{"formula": "orthorhombic ordered Sn₀.₅Ge₀.₅O₂", "sg": "#65", "xc": "PBEsol", "volume per atom [A^3/atom]": 10.8}
{"formula": "tetragonal TaAs (tantalum arsenide)", "sg": "#109", "case": "point defect Ge_As, 1 in 18", "xc": "PBEsol", "substitution energy E_sub [eV]": 0.78}